First-principles data

Formula  Space group  Functional  Result
Bi2Si3O9  P6_3/m  r2SCAN  average Bader volume of Bi 19.1 Å^3; average Bader volume of Si 2.8 Å^3; average Bader volume of O 16.0 Å^3
CuZnP  P3m1  r2SCAN  average Bader volume of Cu 12.5 Å^3; average Bader volume of Zn 13.5 Å^3; average Bader volume of P 20.5 Å^3
La2Ag3AuZn4  P-4m2  r2SCAN  average Bader volume of La 23.7 Å^3; average Bader volume of Ag 23.0 Å^3; average Bader volume of Au 25.4 Å^3; average Bader volume of Zn 16.8 Å^3
Ba3Zn2Ga3  C2/m  r2SCAN  average Bader volume of Ba 30.9 Å^3; average Bader volume of Zn 22.2 Å^3; average Bader volume of Ga 34.1 Å^3